* Sc3Au3Zn2Sn in Amm2: DFT-HSE06 enthalpy of formation -0.71 eV per atom
* Mo₃As₂P in No. 155: DFT-r2SCAN enthalpy of formation -0.40 eV per atom